- Ga$_{4}$BP$_{4}$Sb in No. 160, under an applied pressure of 3 GPa: r2SCAN (remark: without LO-TO splitting) highest-frequency Γ mode without LO–TO splitting 576 cm-1